Calculated properties

monoclinic Cu2CdGeSeS3 in Cm, #8, neutral vacant Cd site / r²SCAN / vacancy-induced change in total magnetic moment: 0.00 Bohr magnetons
schafarzikite-type NiSb2O4, neutral vacant Ni site / r2SCAN+U / vacancy-induced change in total magnetic moment: 4 Bohr magnetons
monoclinic Mg2Mn(PO4)2 in P21/c, #14, neutral vacant O site / r2SCAN+U / vacancy-induced change in total magnetic moment: 0.00 Bohr magnetons
tetragonal Ti8N5 in P-4m2, #115, neutral vacant N site / r²SCAN / vacancy-induced change in total magnetic moment: 0.00 Bohr magnetons